Computed values

When Sr2TeI2 in P-3m1 (-1% biaxial strain in the (0001) plane) is calculated with LDA, the volume is 38.7 Å³/atom.

We ran PET-MAD-S 1.6 (machine-learned potential) on ZnO in P6_3mc, no. 186 (under biaxial strain of -1% in the (11-20) plane) and found that its energy relative to the unstrained cell is 1.266 meV/atom and its mean in-plane stress, positive in tension is -1.724 GPa.

When Rb2Zn2OS2 in C2/m is calculated with MACE-MPA-0 (machine-learned potential), the formation energy is -1.17 eV/atom.

We ran GGA-PBEsol on WC-type MoP and found that its resistivity from phonons at 300 K (in the basal plane) is 11.41 μΩ cm, its resistivity from phonons at 300 K (along c) is 8.332 μΩ cm, its electron-phonon coupling constant λ is 0.268 and its electrons' mean free path at 300 K is 11.23 nm.

When HfZrLiZn in P4mm, no. 99 is calculated with GGA-PBEsol, the resistivity times mean free path, ρλ (mean over directions) is 11.90 10⁻¹⁶ Ω m², the resistivity times mean free path, ρλ (in the basal plane) is 12.20 10⁻¹⁶ Ω m², the resistivity times mean free path, ρλ (along c) is 11.36 10⁻¹⁶ Ω m², the Poisson's ratio (Hill average) is 0.340, the longitudinal speed of sound in a polycrystal is 4.006 km/s and the transverse speed of sound in a polycrystal is 1.971 km/s.

When Mg5SSe4 in Immm, no. 71 is calculated with DSH, the calculated band gap is 3.07 eV.

We ran rev-vdW-DF2 on Cr2Rh in Fd-3m, no. 227 and found that its lowest optical phonon at the zone centre (negative if imaginary) is 149.1 cm⁻¹.

We ran r²SCAN on Zr2HfN3 in Immm and found that its resistivity at 300 K is 16.8 μΩ cm.

When CaLaPd2As2 in P-3m1, no. 164 ([11-20] axis strained uniaxially by +1.2%) is calculated with r²SCAN, the mean transverse strain is -0.444 %.

When B4PAs2Sb in Pmm2, no. 25 is calculated with GFN1-xTB (tight binding), the lowest optical phonon at the zone centre (negative if imaginary) is 117.0 cm⁻¹.

We ran r²SCAN on half-Heusler CuMgBi in F-43m, no. 216 (at 3 GPa) and found that its volume is 20.6 Å³/atom.

When TiPtS2Se2 in P-3m1, no. 164 is calculated with LDA, the volume is 19.0 Å³/atom.

When Cs2SiCl6 in Fm-3m, no. 225 is calculated with r²SCAN, the volume is 30.0 Å³/atom.

When Ga4AlN4As in Imm2, no. 44 is calculated with PBEsol+SOC, the volume is 13.0 Å³/atom.

When Li2BaSnO4 in I-42m, no. 121 is calculated with SevenNet-l3i5 (machine-learned potential), the bulk modulus is 67 GPa.

We ran r²SCAN on chalcopyrite ZnSiAs2 and found that its volume is 21.5 Å³/atom.